First-principles data

Formula; Symmetry; System; Method; Remark; Result
Cu; -; Cu-vacancy-assisted migration of Cu-site Re; r2SCAN; The lowest form has the vacancy as far from the guest as the definition allows, so they may repel, and be kept together only by the definition; "energy barrier for three-dimensional migration 1.40 eV; highest transition-state energy among solute hops 1.40 eV; activation energy of the diffusion coefficient 2.52 eV; energy of vacancy formation 1.18 eV; binding energy of the solute-vacancy pair (positive when bound) 0.05 eV"
Ni0.5Fe0.5CO3; R-3c; random alloy; r²SCAN+U; -; "average nearest-neighbor distance d(Ni–O) 2.09 Å; average nearest-neighbor distance d(Fe–O) 2.14 Å"
Li2GeF6; P42/mnm; Sb on Ge's site; r²SCAN with HSE06 band edges; -; full width at half maximum of the emission band at room temperature for hole capture at charge 0 0.94 eV
α-quartz GeO2; P3121, No. 152; Si dopant on a Ge site next to a F dopant on an O site (Si_Ge–F_O); HSE06; F_O–Si_Ge(-1) has rearranged away from the named sites; net spin magnetic moment m_s at defect charge -1 0 μB
CoSeO4·5H2O(011) surface; P-1, No. 2; terminated by O (out of OH2) over 2 H (out of OH2) and H, from the bulk band edges; HSE06; -; E_vac − E_VBM 7.26 eV
tetragonal WMgSr2O6; -; Li dopant on a Mg site (Li_Mg); r²SCAN with HSE06 band edges; -; "unpaired electron count at charge +2 1; unpaired electron count at charge +1 0.00; unpaired electron count at charge -1 0.00"
K3B6O10Br; R3m, No. 160; Ba dopant on a K site (Ba_K); r²SCAN with HSE06 band edges; -; "unpaired electron count at charge +1 0.00; unpaired electron count at charge 0 1; unpaired electron count at charge -1 0.00"
Ba2P2S6; P21/c, No. 14; -; r²SCAN+rVV10; -; "energy above the convex hull 0.0 meV/atom; cohesion energy 4.40 eV/atom; calculated density 3.44 g/cm3"
MgTe1−xSex (x = 0.375); P63mc, No. 186; disordered solid solution; r²SCAN+rVV10; -; "mixing energy 14.7 meV/atom; regular-solution interaction parameter 0.126 eV per shared site; calculated density 3.65 g/cm3; (V − V_Vegard)/V_Vegard -0.2 %"
Hf7TiO16; P-1; (001) surface, ending in 2 O over 2 Hf, 2 O, 2 O, 2 Hf and 2 O, from the bulk band edges; r2SCAN; -; E_vac − E_VBM 6.80 eV
MoWS4; P-6m2, No. 187; F dopant on a S site (F_S), Wyckoff site 2g, x = 0, y = 0, z = 0.38; HSE06; -; "trap level E_t − E_v (1+/0) 0.38 eV; trap depth E_c − E_t (1+/0) 0.99 eV"
ScNdSb(103) surface; I4/mmm, No. 139; terminated by half a layer of Sc over Sb; r²SCAN+rVV10; -; surface energy 1.28 J m-2